First-principles data

We ran r2SCAN+rVV10 on Cs₂U₂S₅ (cesium uranium sulfide) (space group Cmce, orthorhombic) and found that its average electron effective mass is 9.30 m_0. When Na2PbMgF6 (space group R3) is calculated with r2SCAN meta-GGA, the average electron effective mass is 0.96 m_0. When Na₅LiBr₆ (sodium lithium bromide) (space group C2/m, monoclinic) is calculated with r2SCAN+rVV10, the average electron effective mass is 0.34 m_0. We ran r2SCAN meta-GGA on Rb₂LiYF₆ (rubidium lithium yttrium fluoride) (space group Fm3̄m, cubic) and found that its average electron effective mass is 0.51 m_0. When Cs₂BaNpO₅ (cesium barium neptunium oxide) (space group Immm, orthorhombic) is calculated with r2SCAN meta-GGA, the average electron effective mass is 3.90 m_0. When C₁₀H₁₀Br₂O₂ (space group Cc, monoclinic) is calculated with r2SCAN+rVV10, the average electron effective mass is 5.70 m_0. We ran r2SCAN meta-GGA on SrAgScSe3 (space group P21/m) and found that its average electron effective mass is 0.59 m_0. We ran r2SCAN+U+rVV10 on C₃H₁₁MnNO₈P₂ (space group P1̄, triclinic) and found that its average electron effective mass is 1.00 m_0. When C₃₂H₂₆O₆ (space group P1̄, triclinic) is calculated with r2SCAN+rVV10, the average electron effective mass is 3.20 m_0. When CuC₃NH₄I (space group P1̄, triclinic) is calculated with r2SCAN+rVV10, the average electron effective mass is 4.30 m_0. We ran r2SCAN meta-GGA on Na₂CuV₂O₄F₆·2H₂O (space group P2₁/c, monoclinic) and found that its average electron effective mass is 47.00 m_0. When hurlbutite (CaBe₂(PO₄)₂) is calculated with r2SCAN meta-GGA, the average electron effective mass is 0.56 m_0. When Ac₂N₂Te (space group C2/c, monoclinic) is calculated with r2SCAN meta-GGA, the average electron effective mass is 0.44 m_0. When Zn₂(OH)₃Cl (space group Pnma, orthorhombic) is calculated with r2SCAN meta-GGA, the average electron effective mass is 0.37 m_0. We ran r2SCAN meta-GGA on RbBeCrS3 (space group Cmcm) and found that its average electron effective mass is 0.99 m_0. We ran r2SCAN+rVV10 on C₆H₈BaO₁₀S₂ (space group P1̄, triclinic) and found that its average electron effective mass is 27.00 m_0. We ran r2SCAN+rVV10 on KAgPaTe3 (space group Cmcm) and found that its average electron effective mass is 5.70 m_0. We ran r2SCAN meta-GGA on Na₂Cr₃NbSe₈ (sodium chromium niobium selenide) (space group P2/m, monoclinic) and found that its average electron effective mass is 0.71 m_0. We ran r2SCAN meta-GGA on LiSr₃AuO₆ (lithium strontium gold oxide) (space group R3̄c, rhombohedral) and found that its average electron effective mass is 4.40 m_0. We ran r2SCAN+rVV10 on AgP₃S₆ (space group P2/c, monoclinic) and found that its average electron effective mass is 1.30 m_0. When Mg3ZnS4 (space group P-43m) is calculated with r2SCAN meta-GGA, the average electron effective mass is 0.27 m_0. When FeAlCrO₄ (iron aluminum chromium oxide) (space group C2/c, monoclinic) is calculated with r2SCAN+U, the average electron effective mass is 1.10 m_0. We ran r2SCAN+rVV10 on ZnIn₂Po₄ (space group I4̄, tetragonal) and found that its average electron effective mass is 0.04 m_0. When C₇H₆CdN₄S₂ (space group P2₁/c, monoclinic) is calculated with r2SCAN+rVV10, the average electron effective mass is 13.00 m_0.